Calculated properties

Crystal	Space group	System	Functional	Distance from Li to Ge (the 4 nearest Ge) [Å]	Stretching force constant between Li and Ge (the 4 nearest Ge) [eV/Å²]	Distance from Li to Ge (the 5th to 10th nearest Ge) [Å]	Stretching force constant between Li and Ge (the 5th to 10th nearest Ge) [eV/Å²]
diamond-cubic Ge	Fd-3m	interstitial Li, charge +1	HSE06	2.54	2.1	2.86	0.8